Computed values

With LAK on r2SCAN geometries, we obtain for a Ga atom (bonded to 5 O; 3.33 Å from the defect) at an O vacancy holding one H (charge +1; as H on metal; the missing O was bonded to 2 In and 1 Ga; nearest metals In at 1.9 Å, In at 2.1 Å, Ga at 2.6 Å, Ga at 3.1 Å and Ga at 3.3 Å) in amorphous In-Ga oxide (In:Ga = 2:1) (remark: such values missed their lab check; a learned potential made the glass) a ⁷¹Ga quadrupolar coupling constant C_Q of -23.7 MHz. Calculations on the reaction Hf-O + H2O → Hf-OH + H-O of one molecule with one Hf-O bond in amorphous phase of Hf2Si2O5N2 (at one 2.11 Å bond picked as typical, with the attacked Hf bonded to 4 O and 2 N, and the leaving O to 1 Si and 2 Hf at angles of 97° and 100° to the bond, before the molecule comes) with r2SCAN+rVV10 (remark: a learned potential made the glass) yield a net Bader charge of the hafnium atom under attack of 2.53 e and a QTAIM charge of the leaving O atom of -1.47 e. With r2SCAN+rVV10, we obtain for vacancy-compensated Sr-doped Pca2₁ HfO2, Sr on 6.25% of cation sites and vacancies on 3.12% of O sites ((111) film, equibiaxial strain 0%, one SQS realization, cell contents Hf30Sr2O62) an effective number of nearest neighbors of Sr of 6.1, an average bond length l_av of Sr of 2.447 Å, an effective number of nearest neighbors of Hf of 6.5, an average bond length l_av of Hf of 2.124 Å, an effective number of nearest neighbors of O of 3.3 and an average bond length l_av of O of 2.127 Å. With r2SCAN on r2SCAN+rVV10 geometries, we obtain for a surface O atom (bonded to H and Si, and to Al of the adsorbate; donating an H bond to O; 0.1 Å below the adsorbate-free surface's top heavy atom) beside intact adsorbed AlMe2Cl on α-quartz SiO2(0001) with 9.7 geminal silanols per nm² (coverage 0.70 per nm²) a Bader charge on O in the ground state of -1.58 e and an O Bader charge (core-hole state, incl. hole charge) of -0.93 e. Calculations on a single Au adatom at an A step (with a square microfacet) of Cu(111) with r2SCAN+rVV10 yield a first-neighbor distance to Cu at the foot of the step of 2.55 Å, a Bader charge at the foot of the step of -0.39 e and an absolute Hirshfeld spin magnetic moment at the base of the step of 0.00 μB. Calculations on a recoiling N atom in Si3N4 (β-phase Si3N4, primary knock-on atom off the C_3 axes, 3-fold coordinated by Si, 182-atom simulation cell at 0 K, launched roughly 3° off the direction that stretches one of its bonds, 54° from head-on with a bonded neighbour, 93° to the c-axis, aimed to miss the N atom 4.2 Å ahead by 0.2 Å) with r2SCAN molecular dynamics (remark: not checked against measurements) yield a stored energy E_stored of the relaxed displacement damage from a primary knock-on atom of 20.6 eV of 10.34 eV. With B3LYP-D4/C-PCM with no outer waters, we obtain for aqueous [Ir(OH)2(H2O)4]⁺ (octahedral, singlet) an Ir–O(hydroxide) bond distance of 2.004 Å, a shortest Ir–OH2 bond length of 2.071 Å and a longest Ir–OH2 bond length of 2.141 Å. Calculations on the dissociation of GaH2(PH3)⁻ into GaH(PH3) and H⁻ in the gas phase with ωB97M-V//ωB97X-D3(BJ) (remark: not checked against measurements) yield a dissociation energy D_0 of 2.07 eV. With r2SCAN-D4//ωB97X-D3(BJ), we obtain for the gas-phase EI fragmentation pathway MoOBr4 + e⁻ → MoOBr3 + Br⁺ + 2e⁻ (remark: not checked against measurements) a reaction threshold energy from thermochemistry at 0 K of 13.46 eV. Calculations on the gas-phase reaction Zr(N(CH3)2)3Cp → Zr(N(CH3)2)2Cp + N(CH3)2 with a collision-limit estimate on ωB97M-V//PBE0-D3(BJ) with Lindemann falloff (remark: not checked against measurements) yield a log10 of the upper-bound first-order rate constant (s⁻¹) at 300 °C under 100 Pa of N2 of -11.4. Calculations on Au(PF3)Cl(s) (molecular solid crystallizing in Pnma with 4 formula units in the primitive cell) with rev-vdW-DF2 (remark: this method missed its lab check on differences between like compounds; probably too high, as the crystal has no thermal expansion or disorder) yield a molar entropy of sublimation at T = 298 K and p = 1 bar of 177 J/(mol K). Calculations on the 12 Ga atoms in In-Ga-Zn oxide (amorphous, 4:1:1 metal atomic ratio) (defect-free, melt-quenched sample 2) with r2SCAN (remark: not checked against measurements; a learned potential made the glass) yield a std dev of initial-state ΔBE(Ga 1s) over atomic sites of 0.21 eV, a most negative initial-state Ga 1s XPS chemical shift from the mean binding energy of -0.30 eV and a most positive initial-state Ga 1s chemical shift from the average binding energy of these gallium atoms of 0.36 eV. With harmonic transition-state theory on optB88-vdW//rev-vdW-DF2, we obtain for the reaction cyclo[CH2CH2CH2CHCHCH]* → chd* + H* on Si-terminated TiSi(210) (axes b < c < a) (chd: 1,3-cyclohexadiene) (remark: the same calculation in rev-vdW-DF2 missed its lab check on barriers) a log₁₀ of the forward rate constant k_f (s⁻¹) at 200 °C of 4.4, a log₁₀ of the forward rate constant k_f (s⁻¹) at 300 °C of 5.8, a log₁₀ of the forward rate constant k_f (s⁻¹) at 400 °C of 6.8 and a log₁₀(k_−1/s⁻¹), reverse step, per site with θ = 1 for each reacting adsorbate, T = 300 °C of 7.6. Calculations on the gas-phase reaction TiCl3(OiPr) → TiHCl3 + Me2CO with transition-state theory on r2SCAN-D4//PBE0-D3(BJ) (remark: not checked against measurements; the saddle lies below the separated products; a structure keeps a stray imaginary mode) yield a log10 of the first-order rate coefficient at the high-pressure limit, in s⁻¹, at 200 °C of -9.7, a log10 of the first-order rate coefficient at the high-pressure limit, in s⁻¹, at 300 °C of -5.6 and a log10 of the first-order rate coefficient at the high-pressure limit, in s⁻¹, at 400 °C of -2.8. Calculations on the gas-phase DEA process e⁻ + V(NH2) → V + NH2⁻ with r2SCAN-D4//ωB97X-D3(BJ) (remark: not checked against measurements; a ground state's spin is unsure) yield a reaction threshold energy from thermochemistry at 0 K of 3.42 eV. With r2SCAN-D4//ωB97X-D3(BJ), we obtain for the gas-phase dissociative electron attachment e⁻ + GaH(OMe) → GaH⁻ + OCH3 (remark: not checked against measurements) a reaction threshold energy from thermochemistry at 0 K of 2.10 eV.